Relaxed structures from a DFT study of interstitial O at the Sb core of the 90° Shockley partial in GaSb (F-43m)

They can include metastable forms and reference structures, such as a clean host or a free molecule. Learned potentials proposed many of the starting structures, and made any amorphous part.

The defect in the dipole's cell (Ga288OSb288), relaxed in r2SCAN:
577
Lattice="21.2393 -21.3152 0.0118 23.7565 21.3152 -0.032 0 0 17.3492" pbc="T T T"
Sb 22.135 -18.21 0.029
Ga 24.61 -17.314 0.022
Sb 24.498 -14.658 0.013
Sb 17.003 -14.618 0.022
Ga 19.509 -13.739 0.019
Ga 26.963 -13.725 0.002
Sb 11.884 -11.103 0.028
Sb 19.452 -11.079 0.014
Ga 21.958 -10.203 0.005
Sb 21.974 -7.544 0.003
Ga 9.303 -6.63 0.026
Ga 16.977 -6.645 0.001
Sb 39.176 -4.061 0.038
Sb 9.211 -3.965 0.028
Ga 4.154 -3.112 0.03
Ga 19.642 -3.102 -0.005
Sb 20 -0.454 -0.004
Sb 41.393 -0.45 -0.009
Sb 22.854 3.105 -0.006
Sb 38.405 3.137 0.003
Sb 15.52 3.239 -0.001
Ga 33.087 3.849 0.016
Ga 25.382 4.003 -0.004
Ga 40.908 4.043 -0.002
Ga 17.993 4.072 -0.002
Sb 33.124 6.559 0.037
Sb 18.062 6.708 0.001
Sb 25.503 6.66 -0.002
Ga 28.03 7.526 0.01
Ga 35.648 7.517 0.004
Ga 20.549 7.576 -0.005
Sb 20.571 10.223 0.001
Sb 28.067 10.192 0.006
Ga 15.588 11.106 0.025
Ga 23.06 11.111 -0.004
Ga 30.586 11.074 0.022
Sb 30.558 13.747 0.006
Sb 23.021 13.766 -0.001
Ga 18.034 14.609 0.005
Ga 25.517 14.65 -0.001
Sb 25.413 17.307 -0.004
Ga 20.387 18.194 0.006
Sb 3.792 -0.454 0.113
Ga 1.256 0.448 0.053
Ga 8.608 0.425 0.085
Sb 15.546 13.762 0.068
Ga 14.943 0.682 0.343
Ga 12.658 0.666 1.344
Ga 33.705 -0.475 1.446
Sb 13.223 -3.865 2.007
Sb 11.882 3.159 2.026
Sb 30.636 -11.077 2.135
Ga 33.136 -10.244 2.148
Sb 33.109 -7.605 2.15
Ga 28.18 -6.718 2.146
Ga 13.17 -6.554 2.101
Sb 28.235 -4.074 2.139
Ga 30.732 -3.302 2.128
Ga 15.85 -3.045 2.142
Sb 31.141 -0.682 2.06
Sb 37.91 -0.481 2.095
Sb 23.72 -0.444 2.144
Ga 26.271 0.449 2.084
Sb 26.645 3.093 2.15
Ga 7.044 4.057 2.126
Ga 14.291 4.155 2.13
Ga 9.429 7.606 2.093
Sb 18.407 -18.185 2.206
Ga 20.896 -17.295 2.2
Sb 20.764 -14.642 2.188
Sb 28.203 -14.617 2.154
Ga 23.254 -13.763 2.179
Ga 15.739 -13.724 2.199
Sb 15.685 -11.057 2.182
Sb 23.196 -11.109 2.172
Ga 10.626 -10.174 2.203
Ga 18.203 -10.178 2.187
Ga 25.683 -10.222 2.168
Sb 25.689 -7.575 2.161
Sb 10.633 -7.476 2.189
Sb 18.217 -7.513 2.189
Ga 20.741 -6.645 2.176
Ga 35.517 -6.553 2.203
Sb 5.459 -3.98 2.208
Sb 20.853 -3.984 2.179
Ga 23.378 -3.092 2.158
Ga 37.937 -3.147 2.199
Ga 7.965 -3.028 2.241
Sb 16.407 -0.429 2.24
Ga 18.895 0.455 2.196
Ga 42.549 0.481 2.178
Sb 4.609 3.099 2.181
Sb 19.147 3.112 2.167
Sb 34.54 3.204 2.233
Ga 29.228 3.928 2.168
Ga 21.644 4.006 2.164
Ga 37.126 4.035 2.192
Sb 29.309 6.608 2.167
Sb 21.762 6.662 2.163
Sb 36.979 6.69 2.176
Sb 14.354 6.766 2.162
Ga 31.857 7.465 2.217
Ga 16.84 7.591 2.166
Ga 24.263 7.559 2.165
Sb 16.843 10.23 2.174
Sb 24.305 10.218 2.167
Sb 31.878 10.168 2.185
Ga 19.326 11.104 2.168
Ga 26.812 11.104 2.17
Sb 19.284 13.75 2.174
Sb 26.789 13.768 2.17
Ga 21.761 14.645 2.166
Ga 29.298 14.669 2.176
Sb 21.653 17.298 2.165
Ga 24.127 18.193 2.162
Sb 23.803 20.854 2.175
Sb 35.405 -3.83 2.253
Ga 5.1 0.454 2.265
Sb 7.687 -0.363 2.424
Sb 35.432 0.597 3.058
Sb 12.666 -0.381 3.872
Ga 12.075 -2.977 4.23
Sb 27.451 -0.47 4.246
Ga 10.679 4.112 4.224
Sb 10.662 6.744 4.246
Sb 24.491 -14.661 4.35
Ga 26.968 -13.772 4.338
Sb 19.459 -11.088 4.35
Sb 26.907 -11.127 4.332
Ga 29.388 -10.253 4.313
Ga 14.402 -10.152 4.343
Ga 21.964 -10.21 4.343
Sb 21.983 -7.551 4.337
Sb 29.369 -7.623 4.321
Sb 14.409 -7.461 4.311
Ga 31.865 -6.831 4.33
Ga 24.484 -6.659 4.329
Sb 31.856 -4.221 4.324
Sb 24.594 -4.002 4.319
Ga 19.608 -3.077 4.344
Ga 27.099 -3.116 4.312
Ga 29.997 0.386 4.273
Ga 22.527 0.457 4.349
Ga 38.938 0.482 4.325
Sb 30.512 3.015 4.335
Sb 15.438 3.104 4.271
Sb 22.869 3.106 4.327
Sb 8.214 3.227 4.33
Ga 17.921 3.999 4.327
Ga 25.399 4 4.317
Ga 40.891 4.03 4.348
Sb 18.032 6.656 4.328
Sb 25.519 6.664 4.324
Ga 20.523 7.542 4.328
Ga 28.047 7.541 4.326
Ga 13.132 7.617 4.325
Sb 13.117 10.245 4.324
Sb 20.557 10.195 4.329
Sb 28.093 10.216 4.33
Ga 15.591 11.134 4.316
Ga 23.045 11.094 4.334
Ga 30.617 11.122 4.341
Sb 23.009 13.75 4.334
Sb 15.552 13.788 4.318
Sb 30.623 13.814 4.336
Ga 18.039 14.64 4.337
Ga 25.502 14.636 4.335
Sb 25.389 17.292 4.335
Ga 20.415 18.205 4.335
Sb 22.142 -18.207 4.371
Ga 24.617 -17.31 4.364
Sb 17.009 -14.628 4.367
Ga 19.514 -13.747 4.361
Sb 11.89 -11.102 4.369
Ga 16.954 -6.601 4.357
Ga 9.387 -6.509 4.367
Sb 39.197 -4.027 4.353
Sb 17.037 -3.93 4.364
Sb 9.412 -3.798 4.368
Ga 4.119 -3.126 4.365
Sb 3.773 -0.464 4.366
Sb 19.978 -0.431 4.417
Sb 41.424 -0.444 4.375
Ga 15.15 0.431 4.388
Ga 1.267 0.455 4.355
Sb 38.389 3.113 4.37
Sb 33.135 6.535 4.394
Ga 35.653 7.518 4.356
Ga 33.155 3.808 4.477
Ga 34.197 -3.093 4.563
Ga 8.794 0.658 4.7
Sb 33.537 -0.552 5.166
Ga 11.077 0.651 5.7
Sb 30.994 -0.734 6.432
Sb 37.68 -0.477 6.442
Ga 26.28 0.46 6.437
Sb 11.827 3.142 6.37
Ga 9.432 7.573 6.437
Ga 20.887 -17.305 6.546
Sb 20.758 -14.65 6.535
Sb 28.194 -14.619 6.523
Ga 23.25 -13.772 6.524
Ga 15.722 -13.736 6.529
Sb 15.681 -11.068 6.507
Sb 23.187 -11.119 6.516
Sb 30.631 -11.106 6.478
Ga 10.626 -10.173 6.536
Ga 18.201 -10.193 6.516
Ga 25.673 -10.236 6.5
Ga 33.115 -10.246 6.509
Sb 25.669 -7.592 6.502
Sb 33.106 -7.622 6.512
Sb 10.632 -7.478 6.534
Sb 18.225 -7.531 6.507
Ga 35.582 -6.755 6.541
Ga 20.746 -6.654 6.504
Ga 28.156 -6.744 6.493
Ga 13.165 -6.554 6.501
Sb 28.184 -4.11 6.5
Sb 5.432 -4.018 6.524
Sb 20.864 -3.996 6.495
Sb 13.21 -3.863 6.487
Ga 30.662 -3.333 6.481
Ga 7.924 -3.058 6.517
Ga 23.39 -3.101 6.489
Ga 37.96 -3.137 6.514
Sb 23.76 -0.455 6.487
Ga 42.614 0.474 6.537
Sb 4.603 3.106 6.525
Sb 19.122 3.104 6.5
Sb 26.638 3.104 6.482
Ga 14.31 4.012 6.455
Ga 21.635 3.993 6.49
Ga 29.204 3.966 6.469
Ga 7.049 4.061 6.527
Sb 29.3 6.636 6.494
Sb 14.333 6.664 6.47
Sb 21.756 6.654 6.496
Sb 36.97 6.661 6.522
Ga 24.262 7.543 6.493
Ga 31.841 7.508 6.526
Ga 16.807 7.569 6.482
Sb 16.822 10.221 6.483
Sb 24.3 10.203 6.499
Sb 31.87 10.196 6.513
Ga 19.316 11.08 6.492
Ga 26.809 11.083 6.499
Sb 19.284 13.726 6.489
Sb 26.776 13.746 6.501
Ga 21.76 14.64 6.503
Ga 29.284 14.635 6.502
Sb 21.657 17.294 6.504
Ga 24.133 18.196 6.51
Sb 23.882 20.866 6.531
Sb 18.397 -18.198 6.557
Sb 35.55 -4.126 6.569
Ga 15.801 -3.001 6.556
Sb 7.341 -0.441 6.623
Ga 4.86 0.443 6.58
Ga 18.665 0.462 6.576
Ga 37.079 3.997 6.555
Sb 16.065 -0.341 6.736
Sb 34.581 3.021 6.664
Ga 35.204 0.411 6.947
Sb 11.076 -0.415 8.206
Ga 29.408 -10.219 8.648
Sb 14.439 -7.52 8.647
Ga 11.707 -3.009 8.559
Sb 27.449 -0.462 8.612
Ga 29.989 0.449 8.6
Ga 38.887 0.417 8.596
Ga 22.525 0.458 8.635
Sb 30.463 3.071 8.641
Ga 10.694 4.084 8.558
Sb 10.653 6.71 8.602
Ga 13.135 7.555 8.638
Sb 13.125 10.181 8.641
Sb 22.138 -18.214 8.718
Ga 24.61 -17.315 8.705
Sb 24.497 -14.659 8.693
Sb 16.982 -14.642 8.704
Ga 19.491 -13.754 8.701
Ga 26.962 -13.727 8.681
Sb 11.882 -11.108 8.708
Sb 19.442 -11.092 8.692
Sb 26.918 -11.087 8.672
Ga 14.404 -10.198 8.679
Ga 21.95 -10.211 8.684
Sb 21.967 -7.551 8.682
Sb 29.415 -7.577 8.657
Ga 24.471 -6.664 8.673
Ga 31.908 -6.721 8.676
Ga 9.301 -6.63 8.703
Ga 16.975 -6.646 8.678
Sb 31.95 -4.077 8.667
Sb 39.199 -4.09 8.657
Sb 9.21 -3.965 8.704
Sb 17.092 -3.984 8.668
Sb 24.572 -4.003 8.673
Ga 4.153 -3.118 8.71
Ga 19.639 -3.101 8.667
Ga 27.076 -3.11 8.663
Sb 20.006 -0.453 8.663
Sb 41.384 -0.469 8.672
Sb 8.278 3.1 8.663
Sb 22.858 3.105 8.66
Sb 38.371 3.053 8.71
Sb 15.52 3.24 8.668
Ga 33.077 3.893 8.732
Ga 25.39 3.998 8.653
Ga 40.863 4.014 8.698
Ga 17.991 4.082 8.663
Sb 33.101 6.584 8.7
Sb 18.057 6.72 8.658
Sb 25.506 6.656 8.665
Ga 28.034 7.524 8.667
Ga 35.633 7.51 8.684
Ga 20.548 7.576 8.663
Sb 20.566 10.223 8.667
Sb 28.067 10.19 8.673
Ga 15.604 11.061 8.673
Ga 23.058 11.106 8.668
Ga 30.589 11.064 8.692
Sb 15.574 13.695 8.697
Sb 30.559 13.74 8.679
Sb 23.019 13.761 8.673
Ga 18.046 14.587 8.657
Ga 25.515 14.643 8.675
Sb 25.413 17.301 8.676
Ga 20.401 18.182 8.672
Ga 34.449 -3.268 8.797
Sb 3.801 -0.459 8.812
Ga 1.27 0.445 8.776
Ga 8.607 0.422 8.761
Ga 14.947 0.681 9.013
Sb 34.988 -0.709 9.36
Ga 12.661 0.664 10.016
Sb 37.6 -0.66 10.65
Sb 13.222 -3.866 10.682
Sb 11.884 3.155 10.698
Sb 28.197 -14.633 10.829
Sb 23.195 -11.109 10.848
Sb 30.624 -11.112 10.81
Ga 33.123 -10.305 10.819
Ga 25.684 -10.214 10.843
Sb 33.106 -7.685 10.818
Sb 25.698 -7.562 10.836
Ga 28.191 -6.687 10.82
Ga 13.168 -6.556 10.777
Sb 28.274 -4.032 10.818
Ga 37.993 -3.273 10.849
Ga 30.771 -3.18 10.83
Ga 23.352 -3.098 10.834
Ga 15.849 -3.044 10.816
Sb 31.051 -0.517 10.781
Sb 23.674 -0.446 10.83
Ga 26.206 0.46 10.774
Sb 19.145 3.121 10.836
Sb 26.625 3.098 10.824
Ga 7.044 4.045 10.802
Ga 21.647 4.007 10.834
Ga 29.199 3.96 10.83
Ga 14.293 4.15 10.803
Sb 29.294 6.629 10.843
Sb 36.887 6.55 10.847
Sb 21.761 6.664 10.835
Sb 14.356 6.759 10.833
Ga 9.422 7.579 10.767
Ga 16.844 7.58 10.839
Ga 24.265 7.555 10.836
Sb 16.846 10.214 10.847
Sb 24.301 10.214 10.841
Ga 19.327 11.095 10.84
Ga 26.812 11.096 10.844
Sb 19.282 13.74 10.842
Sb 26.788 13.76 10.846
Ga 21.758 14.637 10.844
Sb 21.651 17.29 10.84
Ga 24.122 18.188 10.842
Sb 18.394 -18.205 10.888
Ga 20.885 -17.303 10.882
Sb 20.754 -14.651 10.866
Ga 15.657 -13.805 10.87
Ga 23.248 -13.765 10.856
Sb 15.647 -11.116 10.857
Ga 10.621 -10.178 10.88
Ga 18.17 -10.215 10.862
Sb 10.631 -7.479 10.865
Sb 18.197 -7.541 10.865
Ga 35.58 -6.839 10.915
Ga 20.721 -6.662 10.851
Sb 5.46 -3.988 10.886
Sb 20.832 -3.997 10.855
Ga 7.965 -3.032 10.918
Sb 16.412 -0.428 10.912
Ga 18.901 0.461 10.864
Ga 42.476 0.453 10.88
Sb 4.612 3.089 10.858
Ga 36.941 3.838 10.86
Ga 31.848 7.463 10.896
Sb 31.873 10.166 10.867
Ga 29.298 14.66 10.852
Sb 23.757 20.845 10.873
Sb 35.554 -4.22 10.965
Ga 5.112 0.448 10.951
Sb 34.282 3.005 10.965
Sb 7.696 -0.367 11.104
Ga 33.498 0.457 11.179
Sb 12.672 -0.381 12.546
Ga 12.077 -2.977 12.905
Ga 29.838 0.426 12.903
Sb 15.441 3.106 12.948
Ga 10.681 4.101 12.899
Sb 10.662 6.729 12.921
Sb 22.148 -18.214 13.04
Ga 24.62 -17.313 13.035
Sb 16.967 -14.668 13.033
Sb 24.488 -14.666 13.022
Ga 19.481 -13.773 13.031
Ga 26.964 -13.779 13.011
Sb 11.877 -11.129 13.04
Sb 19.44 -11.112 13.023
Sb 26.9 -11.136 13.005
Ga 29.38 -10.272 12.983
Ga 14.387 -10.173 13.015
Ga 21.948 -10.224 13.016
Sb 21.971 -7.565 13.01
Sb 29.358 -7.643 12.986
Sb 14.401 -7.477 12.985
Ga 31.857 -6.886 12.978
Ga 24.471 -6.667 13
Ga 16.944 -6.612 13.031
Ga 9.386 -6.511 13.042
Sb 31.844 -4.278 12.965
Sb 39.218 -4.075 13.038
Sb 24.572 -4.01 12.989
Sb 17.028 -3.937 13.039
Sb 9.414 -3.8 13.044
Ga 4.116 -3.131 13.041
Ga 19.596 -3.08 13.02
Ga 27.07 -3.117 12.971
Sb 3.767 -0.47 13.041
Sb 27.348 -0.465 12.959
Sb 41.179 -0.469 13
Ga 1.258 0.447 13.026
Ga 38.561 0.417 12.98
Ga 22.505 0.46 13.037
Sb 30.419 3.033 13.026
Sb 22.862 3.108 13.005
Sb 38.307 3.07 13.029
Sb 8.217 3.219 13.005
Ga 17.923 4.002 13.005
Ga 25.392 4.004 12.997
Ga 40.839 3.988 13.009
Sb 18.031 6.66 13.011
Sb 25.515 6.666 13.005
Ga 20.523 7.543 13.006
Ga 28.044 7.543 13.013
Ga 35.621 7.482 13.024
Ga 13.133 7.594 13.002
Sb 13.12 10.214 13
Sb 20.552 10.197 13.01
Sb 28.09 10.217 13.012
Ga 15.613 11.047 13.031
Ga 23.043 11.091 13.012
Ga 30.615 11.12 13.022
Sb 23.005 13.748 13.014
Sb 30.623 13.811 13.014
Ga 18.046 14.596 13.023
Ga 25.5 14.63 13.012
Sb 25.385 17.286 13.012
Ga 20.408 18.202 13.007
Ga 34.253 -3.328 13.086
Sb 19.962 -0.431 13.097
Ga 15.156 0.433 13.062
Sb 33.1 6.524 13.102
Sb 15.589 13.675 13.066
Ga 33.053 3.805 13.183
Ga 8.805 0.654 13.377
Sb 33.737 -0.753 13.567
Ga 11.085 0.649 14.377
Sb 31.127 -0.713 14.89
Sb 11.83 3.141 15.049
Sb 30.629 -11.112 15.149
Sb 28.197 -4.085 15.141
Ga 30.68 -3.306 15.094
Ga 42.512 0.456 15.135
Ga 14.312 4.011 15.136
Ga 9.432 7.567 15.109
Sb 18.392 -18.204 15.201
Ga 20.886 -17.31 15.202
Sb 20.754 -14.654 15.2
Sb 28.194 -14.621 15.195
Ga 15.687 -13.78 15.2
Ga 23.248 -13.773 15.193
Sb 15.661 -11.101 15.178
Sb 23.188 -11.118 15.187
Ga 33.117 -10.265 15.177
Ga 10.623 -10.179 15.206
Ga 18.184 -10.212 15.188
Ga 25.676 -10.23 15.171
Sb 25.677 -7.583 15.169
Sb 33.099 -7.643 15.172
Sb 10.631 -7.483 15.206
Sb 18.215 -7.546 15.179
Ga 35.568 -6.776 15.234
Ga 20.737 -6.663 15.177
Ga 28.167 -6.726 15.154
Ga 13.164 -6.557 15.173
Sb 35.56 -4.133 15.209
Sb 5.434 -4.017 15.197
Sb 20.855 -4.003 15.169
Sb 13.209 -3.866 15.161
Ga 37.989 -3.188 15.202
Ga 7.926 -3.059 15.191
Ga 23.379 -3.105 15.164
Ga 15.798 -3.002 15.231
Sb 23.732 -0.456 15.183
Ga 4.867 0.443 15.243
Ga 26.242 0.467 15.154
Sb 4.607 3.105 15.195
Sb 19.12 3.103 15.179
Sb 26.616 3.108 15.176
Ga 36.984 3.912 15.22
Ga 21.633 3.994 15.171
Ga 29.177 3.969 15.18
Ga 7.052 4.059 15.2
Sb 29.291 6.637 15.192
Sb 36.924 6.598 15.187
Sb 14.334 6.662 15.155
Sb 21.754 6.655 15.175
Ga 24.26 7.545 15.174
Ga 31.832 7.508 15.225
Ga 16.813 7.554 15.184
Sb 16.83 10.202 15.209
Sb 24.299 10.204 15.177
Sb 31.866 10.195 15.201
Ga 19.317 11.08 15.182
Ga 26.808 11.084 15.181
Sb 19.283 13.728 15.191
Sb 26.776 13.746 15.178
Ga 21.756 14.646 15.182
Ga 29.283 14.637 15.177
Sb 21.646 17.304 15.186
Ga 24.125 18.199 15.182
Sb 23.816 20.862 15.165
Sb 37.591 -0.552 15.263
Sb 7.346 -0.442 15.295
Ga 18.658 0.462 15.257
Sb 16.06 -0.342 15.415
Sb 34.5 2.809 15.356
Ga 35.03 0.081 15.68
Sb 11.077 -0.415 16.883
O 34.282 -1.051 17.106
Ga 11.708 -3.009 17.233
Ga 30.128 0.372 17.199
Ga 10.694 4.09 17.234
Sb 26.918 -11.085 17.344
Ga 14.409 -10.196 17.349
Ga 29.408 -10.216 17.315
Sb 29.407 -7.575 17.321
Sb 14.44 -7.518 17.318
Ga 24.48 -6.661 17.342
Ga 31.904 -6.732 17.326
Sb 31.918 -4.089 17.278
Sb 17.094 -3.983 17.342
Sb 24.583 -4 17.337
Ga 27.091 -3.112 17.319
Ga 34.34 -3.033 17.254
Sb 27.528 -0.472 17.255
Ga 22.514 0.458 17.328
Ga 38.93 0.529 17.254
Sb 30.482 3.024 17.324
Sb 8.279 3.105 17.339
Sb 10.654 6.718 17.279
Ga 13.136 7.567 17.318
Sb 13.121 10.198 17.325
